First-principles data

Task: estimate the DD-r²SCAN result for a N antisite on the B site (NB) in BN (F-43m, no. 216) (charge-state-specific ground-state geometry) (remark: not checked against measurements).
Answer: (2+/+) CTL above the VBM 1.82 eV, pressure coefficient of the (+2/+1) transition level relative to the valence band maximum 9 meV/GPa and pressure coefficient of EC − ε(+2/+1) -5 meV/GPa

Q: What does HSE06 on r²SCAN geometries give for a Zn atom (bonded to 4 O; 2.50 Å from the defect) at an O vacancy holding two H (charge +2; as one H on metal and a hydroxyl; the missing O was bonded to 1 In, 1 Ga and 1 Zn; nearest metals Ga at 1.6 Å, Zn at 2.0 Å, Zn at 3.0 Å, In at 3.0 Å and In at 3.6 Å) in InGaZnO4 in a low-density amorphous state at 5.24 g/cm³ (remark: such values missed their lab check; a learned potential made the glass)?
A: The QCC C_Q for Zn-67 is -16.2 MHz.

Task: estimate the rev-vdW-DF2 result for splitting of CH3C(O)CCHC(CCH)CH(C)CH2* into co-products CH2CH(C)C(CCH)CHC* and CH3CO* on the (10-15) face of ruthenium.
Answer: dTS(C–C) of the breaking bond 1.86 Å, magnitude of the TS imaginary frequency with the slab atoms held fixed 373 1/cm, q_Bader(ads) at the TS -1.99 e and ΔZPE‡ (forward) -0.05 eV

Task: estimate the r²SCAN ΔSCF on r²SCAN+rVV10 geometries result for a surface N atom (bonded to 2 H and Si; 0.4 Å below the surface's top heavy atom; one of 4 alike) of α-cristobalite SiO2(101) surface with 4.9 NH2 groups per nm² (remark: its lab check passed, but had no case like this; one of several forms of this termination; the surface is metastable, as it has a lower form).
Answer: N 1s BE (vs. E_vac, one-point calibration to experiment) 403.08 eV

Task: estimate the ωB97M-V/SMD//B3LYP-D4 with no outer waters result for InF3(OH)(H2O)2⁻ (aq) (S = 0 state in an octahedral environment).
Answer: energy of the highest occupied molecular orbital -10.351 eV, E(LUMO) (may correspond to a diffuse state) 0.307 eV, implicit-solvent free energy of solvation -403.1 kJ/mol and dipole moment about the center of mass 15.65 D

Q: What does PBEsol on HSE06 geometries give for As on Hf's site in monoclinic HfO2 (P21/c) (charge -2, spin 1/2, about C1 symmetry, nucleus: O with 3 Hf at 2.04 to 2.14 Å, 2.86 Å from the atom with the most spin) (remark: this charge is never the stable one)?
A: The ¹⁷O Fermi contact term is -12.5 MHz, the ¹⁷O axial hyperfine parameter b with A∥ = a + 2b is -1.28 MHz, the ¹⁷O NQCC is 0.81 MHz and the Voronoi spin population of the atom is 0.016 electrons.

Q: What does r²SCAN-D4/SMD//B3LYP-D4 give for the solution-phase reaction Sn(OH)3(OGa(OH)2(H2O)) + H3PO4 = Sn(OH)3(OP(O)(OH)2) + Ga(OH)3(H2O) (as written, in water) (un-ionized molecules at 1 M in pure water, without explicit solvation) (remark: checked against only a few measurements)?
A: The reaction free energy at 25 °C is -2.2 kJ/mol.

Task: estimate the PBEsol (partly with r²SCAN force constants) + T-matrix and Boltzmann transport result for Sb on In's site in zinc-blende InP (F-43m) (charge +2, no free-carrier scattering, 1e20 defects/cm³) (remark: the same calculation in r2SCAN missed its lab check on dopants that give free carriers; the defect's scattering is probably a little low).
Answer: lattice thermal conductivity suppression (1 − κL/κL,0) at 300 K 35 % and excess thermal resistivity at 300 K 11 m K/kW

Task: estimate the HSE06 ΔSCF on r²SCAN geometries result for a defect pair of interstitial H and interstitial F (H_i–F_i) in zinc-blende Si0.5Ge0.5 (an ordered alloy, charge 0, atom: F with 1 Si at 1.71 Å, part of the defect) (remark: such values missed their lab check, which had only other elements; one k-point can split like atoms by about 0.3 eV).
Answer: F 1s XPS chemical shift vs. interstitial F (q = -1) 1.41 eV

Task: estimate the r²SCAN ΔSCF result for an In atom (with a share of the trapped electrons; neighbours O at 2.07, 2.11 and 2.13 Å; nearest metal In at 3.17 Å; 3.86 Å from the defect) at an O vacancy holding one H (charge -1; as H on metal; the missing O was bonded to 3 In; nearest metals In at 2.1 Å, In at 2.1 Å, In at 3.1 Å, In at 3.6 Å and Ga at 3.7 Å) in amorphous In-Ga-Zn oxide (In:Ga:Zn = 10:1:1) (remark: not checked against measurements; a learned potential made the glass; it may ionize in a larger cell; metals trap two of the electrons, and in HSE06 such forms are almost never as stable as charge +1; includes a lasting rearrangement of the glass; without the cell's charged background, about 0.2 eV higher per unit of positive charge).
Answer: In 3d core-level binding energy shift relative to the In average in the defect-free film -1.03 eV

Q: What does ωB97M(2)//PBE0-D3(BJ) give for the gas-phase reaction SnH3(hmds) → SnH3 + hmds (hmds: bis(trimethylsilyl)amido) (remark: not checked against measurements)?
A: The reaction enthalpy for bond cleavage at 298 K is 344.2 kJ/mol.

Task: estimate the rev-vdW-DF2 result for Nb2F5 (Im-3m, no. 229) (remark: has imaginary modes; open d shells are described poorly without a U).
Answer: nearest-neighbour F-F distance 2.894 Å, closest F-Nb contact 2.070 Å and nearest-neighbour Nb-Nb distance 2.797 Å